Simulation summary

According to r²SCAN+rVV10, R-3m PdCoO2(0001) on Cmcm InVO4(001) has a minimum atom–atom distance between film and substrate of 1.96 Å and an interfacial dipole energy of -1.14 eV.

At the r²SCAN+rVV10 with HSE06 band edges level, a Pt(001)/TiO₂(110) (brookite structure) stack shows an Ec − EF at the interface of 0.889 eV. When Pt on TiO2 (rutile) is measured, the Schottky barrier for electrons is 0 eV (n-type, in hydrogen atmosphere).

According to r²SCAN+rVV10, Fd-3m Bi2Sn2O7(110) on Fm-3m MnS(100) has a W_sep of 0.859 J m⁻², a minimum atom–atom distance between film and substrate of 2.05 Å and an interfacial dipole energy of 0.0234 eV.

At the r²SCAN+rVV10 level, cubic LaSe(100) deposited on cubic Y₂Ti₂O₇(100) (remark: this method failed a lab check: work of separation) shows a W_sep of 1.24 J m⁻².

At the r²SCAN+rVV10 with HSE06 band edges level, tetragonal LaOF(101) on top of cubic InP(111)A, lattice match 3 shows a band offset VBM(LaOF) − VBM(InP) of -2.71 eV and a band offset CBM(LaOF) − CBM(InP) of 2.30 eV.

At the r²SCAN+rVV10 with HSE06 band edges level, HfO₂(010) [Pbca] on top of pyroxene-type BiGaO₃(100), lattice match 3 shows a band offset VBM(HfO₂) − VBM(BiGaO₃) of -1.04 eV and a band offset CBM(HfO₂) − CBM(BiGaO₃) of 2.03 eV.

At the a dielectric-dependent hybrid + SOC level, the junction between β-Ga₁.₅Al₀.₅O₃ and β-Al₀.₇₅In₀.₅Ga₀.₇₅O₃, coherently strained to (010)-oriented β-Ga₂O₃ (remark: this method failed a lab check: barrier for holes) shows a band offset VBM(β-Ga1.5Al0.5O3) − VBM(β-Al0.75In0.5Ga0.75O3) of 0.0253 eV.

At the DFT-r2SCAN level, the (111) surface of Ti2GaGe3 (C222) shows a specific surface energy of 1.30 J m⁻².

According to r²SCAN+rVV10, the RhTe₂/single-layer GaS contact has an unrelaxed work of separation W_sep of 0.245 J m⁻², a sheet-to-surface distance of 3.49 Å, a WF of the contact of 5.19 eV and a vacuum level shift on adding the 2D layer of -0.301 eV.

At the r²SCAN+rVV10 level, trigonal InSiTe₃(0001) deposited on cubic SrF₂(111) shows a W_sep of 0.275 J m⁻², a minimum atom–atom distance between film and substrate of 3.53 Å and an interfacial dipole energy of -0.187 eV.

At the DFT-r2SCAN level, La₄CoSn intermetallic (F-43m) (remark: the magnetic order is undecided) shows a highest magnetic moment on any atom of 0.75 μB, a μ_0M_s of 0.02 T, an absolute DOS spin polarization at EF of 2 % and an E(lowest non-FM order) − E(FM) of -2 meV per magnetic atom.

According to r²SCAN+rVV10, cubic ScPd₃(110) deposited on hexagonal InN(11-20) has a minimum atom–atom distance between film and substrate of 2.07 Å and an interfacial dipole energy of -0.738 eV.

At the r²SCAN+rVV10 level, cubic HfRu(110) deposited on tetragonal Ba₂ZrO₄(001) shows a minimum atom–atom distance between film and substrate of 2.12 Å and an interfacial dipole energy of 3.85 eV.

At the r²SCAN with HSE06 band edges level, K on InP(001) (remark: this method failed a lab check: a barrier's change between two contacts on one III–V crystal; this method failed a lab check: a barrier's change between two nitrides or other such compounds on Si or Ge) shows an Ec − EF at the interface of 0.552 eV and an EF − Ev at the interface of 0.785 eV.

According to r²SCAN+rVV10, monolayer antimonene on NbS2 has an unrelaxed work of separation W_sep of 0.371 J m⁻², a sheet-to-surface distance of 3.04 Å, a WF of the contact of 6.25 eV and a vacuum level shift on adding the 2D layer of -1.34 eV.

According to r²SCAN+rVV10, tetragonal Ga₂AsP(001) [zincblende (100)] deposited on rhombohedral CdCN₂(01-12) has a W_sep of 0.789 J m⁻², a minimum atom–atom distance between film and substrate of 2.04 Å and an interfacial dipole energy of 0.696 eV.